Task: estimate the r2SCAN result for the (201) facet of WSi (space group P2₁3).
Answer: electron work function 4.64 eV

Q: What does r2SCAN give for the (001) facet of C11b HfPd₂?
A: The electron work function is 4.48 eV.

Q: What does r2SCAN give for the (151) facet of Fe₂CoSi₃ (space group Cmmm)?
A: The electron work function is 4.73 eV.

Task: estimate the r2SCAN result for the (31̄2̄1) facet of La₃Ni₄ (space group R3̄) (NSP calculation).
Answer: electron work function 2.33 eV